[r2SCAN+U] LiGdTi2O6 (Pmn21) (remark: the magnetic order is undecided): net moment = 0.70 μB per atom
[r2SCAN+rVV10] Ca4SnSBr2 (Cccm, No. 66): net moment = 0.00 μB per atom
[PBE] KPt2Te3 (R-3m, No. 166): net moment = 0.00 μB per atom
[r2SCAN] Y2In3Pb3 (Pmmm, No. 47): net moment = 0.00 μB per atom
[r2SCAN] Cs2Na2TeSe (P4mm): net moment = 0.00 μB per atom
[r2SCAN] W3IrB3 (Cmcm, No. 63): net moment = 0.00 μB per atom
[PBE] antiperovskite K3OI: net moment = 0.00 μB per atom
[r2SCAN+U] KFeGeO4 (Cc, No. 9): net moment = 0.00 μB per atom
[r2SCAN+U] Co3VO6 (R3, No. 146): net moment = 0.00 μB per atom
[HSE06] BaSr2CdSi2O8 (P-3): net moment = 0.00 μB per atom
[r2SCAN+rVV10] K2CaSn (Fm-3m, No. 225): net moment = 0.00 μB per atom
[PBE] La3Fe2Ta2O12 (P1, No. 1): net moment = 0.00 μB per atom
[r2SCAN] MgZrF6 (magnesium hexafluorozirconate) (Fm-3m, No. 225): net moment = 0.00 μB per atom
[r2SCAN] MnFeSb2 (P-3m1) (remark: the magnetic order is undecided): net moment = 1.61 μB per atom
[r2SCAN] K3Co4F13 (I4/mmm, No. 139): net moment = 0.00 μB per atom
[r2SCAN+U] BaFeAlO4 (P63, No. 173): net moment = 0.00 μB per atom
[r2SCAN] Co4Pt3Sn (P-4m2): net moment = 1.01 μB per atom
[r2SCAN] LiPbBr3 (Cmcm, No. 63): net moment = 0.00 μB per atom
[r2SCAN] LiCaBN2 (P4/nmm, No. 129): net moment = 0.00 μB per atom
[r2SCAN] K2CuAlSb2 (Ibam): net moment = 0.00 μB per atom
[r2SCAN] SrNi2As2 (I4/mmm): net moment = 0.00 μB per atom
[PBE] Fe3B (triiron boride) (I-42m, No. 121): net moment = 1.40 μB per atom
[r2SCAN] CaSeO3 (calcium selenite) (P21/c, No. 14): net moment = 0.00 μB per atom
[r2SCAN] LaCuSiS4 (I-4, No. 82): net moment = 0.00 μB per atom
[r2SCAN+rVV10] Na2CuAuBr6 (P1, No. 1): net moment = 0.00 μB per atom
[HSEsol] KInS2 (I-42d, No. 122): net moment = 0.00 μB per atom
[PBE] Sc3TlB (Pm-3m, No. 221): net moment = 0.00 μB per atom
[r2SCAN+rVV10] KPbP (R3m): net moment = 0.00 μB per atom
[r2SCAN] Lu2IrO6 (P312, No. 149): net moment = 0.00 μB per atom
[r2SCAN] SnS2 (tin disulfide) (I-4, No. 82): net moment = 0.00 μB per atom
[r2SCAN+rVV10] RbCaSb (P-6m2, No. 187): net moment = 0.00 μB per atom
[r2SCAN] Zr3AuN (Pm-3m): net moment = 0.00 μB per atom